Calculated properties

Compound	Space group	Theory	Result	measured
ordered Ba0.75Ca0.25O	Amm2, no. 38	r²SCAN shifted to the HSE06 gap	refractive index at 589 nm (along a) 1.94; refractive index at 589 nm (along b) 1.94; refractive index at 589 nm (along c) 1.93	-
Ag2InGaTe2Se2	C2	r²SCAN+rVV10 shifted to the HSE06 gap	refractive index at 589 nm (along b) 3.19; refractive index at 589 nm (at 20° from c) 3.25; refractive index at 589 nm (at 64° from a) 3.26	-
Ag5GaCl8	I-4, no. 82	r²SCAN+rVV10 shifted to the HSE06 gap	refractive index at 589 nm (across c) 1.87; refractive index at 589 nm (along c) 1.88	-
PuI2Cl	Immm, no. 71	r²SCAN+rVV10 shifted to the HSE06 gap	refractive index at 589 nm (along a) 2.12; refractive index at 589 nm (along b) 1.89; refractive index at 589 nm (along c) 1.97	-
Rb3I2Cl	P-3m1, no. 164	r²SCAN+rVV10 shifted to the HSE06 gap	refractive index at 589 nm (across c) 1.69; refractive index at 589 nm (along c) 1.70	-
C17H18N2O	P2_1, no. 4	r²SCAN+rVV10 shifted to the HSE06 gap	refractive index at 589 nm (at 48° from c) 1.71; refractive index at 589 nm (at 25° from a) 1.74; refractive index at 589 nm (along b) 1.87	-
K2SrNpTe4	P2/m	r²SCAN+rVV10 shifted to the HSE06 gap	refractive index at 589 nm (along c) 2.51; refractive index at 589 nm (perpendicular to the bc plane) 2.54; refractive index at 589 nm (along b) 2.83	-
FrKTe5	Cm, no. 8	r²SCAN+rVV10 shifted to the HSE06 gap	refractive index at 589 nm (nearly perpendicular to the bc plane) 2.10; refractive index at 589 nm (along b) 4.64; refractive index at 589 nm (at 8° from c) 4.89	-
NaAu2PSe4	I222, no. 23	r²SCAN+rVV10 shifted to the HSE06 gap	refractive index at 589 nm (along a) 3.11; refractive index at 589 nm (along b) 2.71; refractive index at 589 nm (along c) 2.94	-
V4O5F7	P1, no. 1	r²SCAN+U shifted to the HSE06 gap	refractive index at 589 nm (at 42° from c) 1.97; refractive index at 589 nm (at 38° from a) 2.09; refractive index at 589 nm (at 39° from b) 2.43	-
YVO2(SeO3)2	Aem2, no. 39	r²SCAN shifted to the HSE06 gap	refractive index at 589 nm (along a) 2.06; refractive index at 589 nm (along b) 2.51; refractive index at 589 nm (along c) 2.09	-
CsCoScCl6	C2, no. 5	r²SCAN+U+rVV10 shifted to the HSE06 gap	refractive index at 589 nm (along c) 1.72; refractive index at 589 nm (nearly perpendicular to the bc plane) 1.73; refractive index at 589 nm (at 3° from b) 1.73	-
Na2BeSiSe4	I-4, no. 82	r²SCAN shifted to the HSE06 gap	refractive index at 589 nm (across c) 2.37; refractive index at 589 nm (along c) 2.30	-
AlTiNbO6	P4_2nm, no. 102	r²SCAN shifted to the HSE06 gap	refractive index at 589 nm (across c) 2.28; refractive index at 589 nm (along c) 2.44	-
TlSrHoCl6	P-31c, no. 163	r²SCAN+rVV10 shifted to the HSE06 gap	refractive index at 589 nm (across c) 1.78; refractive index at 589 nm (along c) 1.76	-
Nb2FeNiSn2	I-42d	r²SCAN shifted to the HSE06 gap	refractive index at 589 nm (across c) 5.69; refractive index at 589 nm (along c) 6.66	-
Ti15VO24	P1, no. 1	r²SCAN+U shifted to the HSE06 gap	refractive index at 589 nm (at 30° from b) 2.90; refractive index at 589 nm (at 46° from a) 3.16; refractive index at 589 nm (at 35° from c) 3.50	-
Tl2BiScTe4	P2/m, no. 10	r²SCAN+rVV10 shifted to the HSE06 gap	refractive index at 589 nm (at 8° from c) 4.90; refractive index at 589 nm (nearly perpendicular to the bc plane) 5.25; refractive index at 589 nm (along b) 5.38	-
Pr2(CN2)3	C2/m	r²SCAN shifted to the HSE06 gap	refractive index at 589 nm (along b) 1.81; refractive index at 589 nm (at 3° from a) 1.86; refractive index at 589 nm (nearly perpendicular to the ab plane) 2.62	-
NaH2PO4·2H2O	P2_12_12_1, no. 19	r²SCAN shifted to the HSE06 gap	refractive index at 589 nm (along a) 1.46; refractive index at 589 nm (along b) 1.48; refractive index at 589 nm (along c) 1.50	refractive index = 1.4629 (orthorhombic, single listed value), refractive index = 1.4629 (at 589 nm)
YGeF7	P2_1/c, no. 14	r²SCAN shifted to the HSE06 gap	refractive index at 589 nm (perpendicular to the ab plane) 1.46; refractive index at 589 nm (along b) 1.46; refractive index at 589 nm (along a) 1.47	-
CdPb2O2At2	C2/m, no. 12	r²SCAN shifted to the HSE06 gap + spin-orbit coupling	refractive index at 589 nm (nearly perpendicular to the ab plane) 2.83; refractive index at 589 nm (along b) 3.14; refractive index at 589 nm (at 4° from a) 3.50	-
PaSn2Br8	C2/m, no. 12	r²SCAN+rVV10 shifted to the HSE06 gap	refractive index at 589 nm (along b) 1.96; refractive index at 589 nm (at 24° from a) 2.06; refractive index at 589 nm (at 26° from c) 2.11	-
AgIn5Se8	P-42m, no. 111	r²SCAN+rVV10 shifted to the HSE06 gap	refractive index at 589 nm (across c) 2.85; refractive index at 589 nm (along c) 2.98	-
AgNbS4	P1	r²SCAN shifted to the HSE06 gap	refractive index at 589 nm (at 41° from b) 2.96; refractive index at 589 nm (at 16° from c) 3.20; refractive index at 589 nm (at 12° from a) 4.20	-
ordered Na2.5Li1.5TiS4	C2/c, no. 15	r²SCAN shifted to the HSE06 gap	refractive index at 589 nm (at 23° from c) 2.21; refractive index at 589 nm (along b) 2.23; refractive index at 589 nm (at 66° from a) 2.27	-
CsMnAmSe3	Cmcm, no. 63	r²SCAN+rVV10 shifted to the HSE06 gap	refractive index at 589 nm (along a) 2.55; refractive index at 589 nm (along b) 2.29; refractive index at 589 nm (along c) 1.78	-
Ba2Gd2O5	P4mm	r²SCAN shifted to the HSE06 gap	refractive index at 589 nm (across c) 1.97; refractive index at 589 nm (along c) 2.00	-
K2YNb6Cl18	R-3, no. 148	r²SCAN shifted to the HSE06 gap	refractive index at 589 nm (across c) 1.06; refractive index at 589 nm (along c) 3.98	-
C13H14N4O5	P-1, no. 2	r²SCAN+rVV10 shifted to the HSE06 gap	refractive index at 589 nm (at 35° from a) 1.53; refractive index at 589 nm (at 45° from b) 2.02; refractive index at 589 nm (at 48° from b) 2.49	-
Ba3AlS4Cl	Pnma, no. 62	r²SCAN+rVV10 shifted to the HSE06 gap	refractive index at 589 nm (along a) 2.16; refractive index at 589 nm (along b) 2.18; refractive index at 589 nm (along c) 2.14	-
Ba2CdO2I2	C2/m, no. 12	r²SCAN+rVV10 shifted to the HSE06 gap	refractive index at 589 nm (nearly perpendicular to the bc plane) 2.05; refractive index at 589 nm (along b) 2.08; refractive index at 589 nm (at 9° from c) 2.12	-